[optB88-vdW//rev-vdW-DF2] MoONCl3(ad) → MoONCl2(ad) + Cl(ad) on β-Mo2N(001) (Mo/N-terminated) (remark: this method puts whole depositions too far uphill): reaction energy (each species adsorbed separately) = -1.43 eV
[r²SCAN+rVV10//rev-vdW-DF2] reaction MoO(PhEt)* → Mo(PhEt)* + O* on Mo(111), PhEt: ethylbenzene (remark: this method puts whole depositions too far uphill): reaction energy (each species adsorbed separately) = -0.03 eV
[rev-vdW-DF2//r²SCAN+rVV10] otherwise H-covered Ge/Si(001)-(2×1) with 1 ML Ge, reaction Cl* + H* → HCl(g) (recombinative desorption) at neighbouring atoms of two dimers in one row (Ge-Cl and Ge-H), A = 2.36 nm² per surface cell (remark: not checked against measurements): reaction energy (to the separated products) = 2.24 eV
[ωB97M-V//r²SCAN+rVV10] amorphous MoO3 with 4.1 OH per nm² (a model of molybdenum's native oxide), reaction MoO2Cl2 → MoO2Cl* + Cl*, 1.46 nm² cell (remark: not checked against measurements; one patch of a glass that a learned potential made; the product isn't quite the equation's): reaction energy (from the separated reactants to the adsorbed products) = -0.38 eV